When Rb₂Sn₂O₃ in I2₁3 is calculated with strained cells' levels (r2SCAN, without spin-orbit coupling), the electron DP constant is 2.0 eV.
We ran strained cells' levels (r2SCAN, without spin-orbit coupling) on La₃SbN₂ in P2₁/m (temperature: 600, bands: hse06, carriers: electrons, doping: 19) and found that its electron DP constant is 2.2 eV.
When tetragonal chalcocite (Cu₂S) (temperature: 900, bands: hse06, carriers: electrons, doping: 19) is calculated with strained cells' levels (r2SCAN, without spin-orbit coupling), the electron DP constant is 5.8 eV.
When AgMg₂AlSe₄ in I4̄2m is calculated with strained cells' levels (r2SCAN, without spin-orbit coupling), the electron DP constant is 3.9 eV.
We ran strained cells' levels (r2SCAN, without spin-orbit coupling) on Ag2CdGeSe4 in I-4 (temperature: 600, bands: hse06, carriers: electrons, doping: 19) and found that its electron DP constant is 4.5 eV.
When Mg₂CdSe₃ in Cc is calculated with strained cells' levels (r2SCAN, without spin-orbit coupling), the electron DP constant is 3.1 eV.
When AgBe₂AlTe₄ in I4̄2m is calculated with strained cells' levels (r2SCAN, without spin-orbit coupling), the electron DP constant is 0.5 eV.
When BaAg₂SnS₄ in I222 is calculated with strained cells' levels (r2SCAN, without spin-orbit coupling), the electron DP constant is 2.0 eV.
When HT-clinoenstatite MgSiO₃ is calculated with strained cells' levels (r2SCAN, without spin-orbit coupling), the electron DP constant is 4.7 eV.
We ran strained cells' levels (r2SCAN, without spin-orbit coupling) on orthorhombic ZnSnN2 in Pna21 and found that its electron DP constant is 3.8 eV.
When Zn₂Al₂S₅ in P2₁ (temperature: 300, bands: hse06, carriers: electrons, doping: 19) is calculated with strained cells' levels (r2SCAN, without spin-orbit coupling), the electron DP constant is 4.2 eV.
We ran strained cells' levels (r2SCAN, without spin-orbit coupling) on Bi₂GeTe₄ in R3̄m and found that its electron DP constant is 3.1 eV.